According to r2SCAN, vacant O site near the boundary between non-crystalline Al₂O₃ and non-crystalline InGa₃Zn₂O₈ (4.9 Å into the amorphous InGa3Zn2O8 from interface 1, total charge +2, reaction: H in the O vacancy + H on a nearby anion → the vacancy + H2) (remark: one path at one site in one model; not checked against measurements) has a forward barrier of 0.98 eV, a reverse barrier of 0.14 eV and a reaction energy (final less initial state) of 0.83 eV.
At the r2SCAN level, a Ga dangling bond (backed by three N) near the interface of SiO2 on the polar faces of GaN (0.7 Å into the GaN from interface 1, the Ga face, (0001), of GaN against SiO2, total charge 0, reaction: Ga• + H2 → Ga-H + H) (remark: one path at one site in one model; the released atom ends up bonded, not free; the reactants have a lower arrangement; not checked against measurements) shows a forward barrier of 0.68 eV and a reaction energy (final less initial state) of 0.04 eV.
According to r²SCAN+rVV10, an As dangling-bond defect (two As–Ga back bonds, one As–Al) in the interfacial region of Al₂O₃ on As-terminated GaAs(001) (1.0 Å into the GaAs from interface 2, the lower As-terminated (001) face of GaAs against Al2O3, total charge 0, reaction: As• + H2 → As-H + H) (remark: one path at one site in one model; the released atom ends up bonded, not free; not checked against measurements) has a forward barrier of 0.48 eV.
At the r2SCAN level, a Si dangling bond (backed by two Si and one Ge, a model of the Pb1 centre) near the interface of SiO₂ layer on Si₀.₇₅Ge₀.₂₅(001) strained to match silicon in-plane (1.0 Å into the Si0.75Ge0.25 from interface 1, total charge 0, reaction: Si-H + HF → Si-F + H2) (remark: one path at one site in one model; the reactants have a lower arrangement; not checked against measurements) shows a forward barrier of 1.51 eV.
At the HSE06 level, regular Hf-O bond near the a-HfO₂/a-In₂O₃ interface (2.0 Å into the amorphous HfO2 from interface 1, total charge 0, reaction: Hf-O + H2O → Hf-OH + H-O) (remark: one path at one site in one model; the bonds that change differ from those named; may include a change elsewhere in the stack; not checked against measurements) shows a forward barrier of 1.40 eV, a reverse barrier of 1.38 eV and a reaction energy (final less initial state) of 0.02 eV.
According to r2SCAN, a regular Si-N bond near the interface of nitrided SiO2 on Si(001) (1.5 Å into the amorphous SiO2 from interface 1, total charge 0, reaction: Si-N + H2O → Si-OH + H-N) (remark: one path at one site in one model; not checked against measurements) has a forward barrier of 1.17 eV, a reverse barrier of 0.96 eV and a reaction energy (final less initial state) of 0.21 eV.
According to r²SCAN+rVV10, dangling bond on a germanium atom with two Ge and one O nearest neighbors, in the vicinity of the GeO₂/Ge(001) interface (0.9 Å into the Ge from interface 1, total charge 0, reaction: Ge• + H2O → Ge-OH + H) (remark: one path at one site in one model; the released atom ends up bonded, not free; an end point may not be fully relaxed; more than one step, with one saddle converged; the path dips below its start; not checked against measurements) has a forward barrier of 1.59 eV.
At the HISS level, a regular O atom near the interface of amorphous Al2O3 on amorphous InGaZnO4 (1.5 Å into the amorphous InGaZnO4 from interface 1, total charge +1, reaction: O-H → H on another O, sought towards the channel's middle) (remark: one path at one site in one model; not checked against measurements) shows a forward barrier of 0.63 eV, a reverse barrier of 0.15 eV and a reaction energy (final less initial state) of 0.48 eV.
According to HSE06, a regular O atom near the interface of amorphous HfO2 on amorphous InGaZn4O7 (4.0 Å into the amorphous InGaZn4O7 from interface 1, total charge +1, reaction: O-H → H on another O, sought towards the channel's middle) (remark: one path at one site in one model; may include a change elsewhere in the stack; not checked against measurements) has a forward barrier of 0.86 eV, a reverse barrier of 1.21 eV and a reaction energy (final less initial state) of -0.35 eV.
At the r2SCAN level, an O vacancy near the interface of a-Al₂O₃ on In₂O₃(001) in the bixbyite (Ia-3) structure (5.2 Å into the amorphous Al2O3 from interface 1, total charge +2, reaction: H in the O vacancy + H on a nearby anion → the vacancy + H2) (remark: one path at one site in one model; not checked against measurements) shows a forward barrier of 0.61 eV, a reverse barrier of 0.32 eV and a reaction energy (final less initial state) of 0.28 eV.
At the r2SCAN level, a two-Si-backed N dangling-bond trap near the Si₄O₅N₂-on-Si(001) interface (4.6 Å into the amorphous Si4O5N2 from interface 2, total charge 0, reaction: N-H + H′2 → N-H′ + HH′) (remark: one path at one site in one model; the reactants have a lower arrangement; not checked against measurements) shows a forward barrier of 3.07 eV and a reaction energy (final less initial state) of 0.00 eV.
According to r2SCAN, a near-interface N dangling bond back-bonded to two Si for Si₃N₄ on polar GaN faces (2.7 Å into the amorphous Si3N4 from interface 1, the Ga face, (0001), of GaN against Si3N4, total charge 0, reaction: N• + H2 → N-H + H) (remark: one path at one site in one model; the released atom ends up bonded, not free; not checked against measurements) has a forward barrier of 0.33 eV, a reverse barrier of 1.80 eV and a reaction energy (final less initial state) of -1.47 eV.
According to r²SCAN+rVV10, regular Zn-O bond near the a-HfO₂/a-InGa₃Zn₂O₈ interface (0.2 Å into the amorphous InGa3Zn2O8 from interface 2, total charge 0, reaction: Zn-O + H2 → Zn-H + H-O) (remark: one path at one site in one model; not checked against measurements) has a forward barrier of 0.11 eV, a reverse barrier of 0.73 eV and a reaction energy (final less initial state) of -0.62 eV.
According to RPBE, a regular Si-O bond near the interface of amorphous HfO2 on amorphous SiO2 (1.3 Å into the amorphous SiO2 from interface 1, total charge 0, reaction: Si-O + H2 → Si-H + H-O) (remark: one path at one site in one model; not checked against measurements) has a forward barrier of 3.86 eV.
According to r2SCAN, a regular O atom near the interface of amorphous Al2O3 on amorphous InGaZn4O7 (3.0 Å into the amorphous Al2O3 from interface 1, total charge +1, reaction: O-H → H on another O, sought towards the channel's middle) (remark: one path at one site in one model; not checked against measurements) has a forward barrier of 0.32 eV, a reverse barrier of 1.62 eV and a reaction energy (final less initial state) of -1.31 eV.
At the HSE06 level, vacant O site near the boundary between non-crystalline SiO₂ and non-crystalline InGaZnO₄ (1.3 Å into the amorphous InGaZnO4 from interface 1, total charge 0, reaction: the O vacancy + H2 → 2 H on its cations) (remark: one path at one site in one model; not checked against measurements) shows a forward barrier of 0.71 eV, a reverse barrier of 0.92 eV and a reaction energy (final less initial state) of -0.21 eV.
At the HSE06 level, dangling bond on a silicon atom with two Si and one O nearest neighbors, in the vicinity of the HfSiO₄/Si(001) interface (0.6 Å into the Si from interface 2, the lower (001) face of Si against HfSiO4, total charge +1, reaction: Si-H + H on an anion → bare Si + H2) (remark: one path at one site in one model; the reactants have a lower arrangement; this method missed its lab check) shows a forward barrier of 0.78 eV and a reaction energy (final less initial state) of 0.67 eV.
At the r²SCAN+rVV10 level, the AsGaIn≡As• defect near the interface of Al₂O₃ on As-ended In₀.₅Ga₀.₅As(001) (1.3 Å into the In0.5Ga0.5As from interface 1, the upper As-terminated (001) face of In0.5Ga0.5As against Al2O3, total charge 0, reaction: As• + H2 → As-H + H) (remark: one path at one site in one model; the released atom ends up bonded, not free; the reactants have a lower arrangement; not checked against measurements) shows a forward barrier of 0.98 eV.
At the HISS level, an O vacancy near the interface of amorphous Al2O3 on amorphous In3GaZn2O8 (2.4 Å into the amorphous In3GaZn2O8 from interface 2, total charge +2, reaction: H in the O vacancy + H on a nearby anion → the vacancy + H2) (remark: one path at one site in one model; not checked against measurements) shows a forward barrier of 1.28 eV, a reverse barrier of 0.48 eV and a reaction energy (final less initial state) of 0.80 eV.
At the r2SCAN level, a Si dangling bond (backed by two Ge and one Si) near the interface of HfO2/SiO2 on Si0.75Ge0.25(001) strained to Si (0.6 Å into the Si0.75Ge0.25 from interface 4, the lower (001) face of Si0.75Ge0.25 against SiO2, total charge 0, reaction: Si-H + NH3 → Si-NH2 + H2) (remark: one path at one site in one model; the bonds that change differ from those named; an end point may not be fully relaxed; more than one step, with one saddle converged; not checked against measurements) shows a forward barrier of 1.08 eV.
At the HSE06 level, a threefold-coordinated Ga atom with one dangling bond and three N neighbours, near the interface between Al₂O₃ and Al₀.₂₅Ga₀.₇₅N(0001) (0.9 Å into the Al0.25Ga0.75N from interface 1, the Ga face, (0001), of Al0.25Ga0.75N against Al2O3, total charge 0, reaction: Ga-H + H2O → Ga-OH + H2) (remark: one path at one site in one model; not checked against measurements) shows a forward barrier of 0.82 eV.
At the RPBE level, a Si dangling bond bonded to two C atoms and one N atom near the interface between nitrided SiO2 and 4H-SiC(11-20) (0.6 Å into the 4H-SiC from interface 2, total charge 0, reaction: Si-H → bare Si + H in a nearby bond) (remark: one path at one site in one model; the bonds that change differ from those named; the same calculation in HSE06 missed its lab check) shows a forward barrier of 2.96 eV, a reverse barrier of 0.41 eV and a reaction energy (final less initial state) of 2.54 eV.
According to HISS, V_O near the SiO₂/Al₀.₂₅Ga₀.₇₅N interface on the polar faces of Al₀.₂₅Ga₀.₇₅N (1.0 Å into the amorphous SiO2 from interface 1, the metal face, (0001), of Al0.25Ga0.75N against SiO2, total charge 0, reaction: the O vacancy + H2 → 2 H on its cations) (remark: one path at one site in one model; the reactants have a lower arrangement; not checked against measurements) has a forward barrier of 0.60 eV and a reaction energy (final less initial state) of -0.97 eV.
At the HSE06 level, N-vacancy defect near the interface between Al₂O₃ and GaN(0001) (4.1 Å into the GaN from interface 1, the Ga face, (0001), of GaN against Al2O3, total charge +1, reaction: the N vacancy + H2 → 2 H on its cations) (remark: one path at one site in one model; the H2 is bound to the site; not checked against measurements) shows a forward barrier of 0.10 eV, a reverse barrier of 1.94 eV and a reaction energy (final less initial state) of -1.84 eV.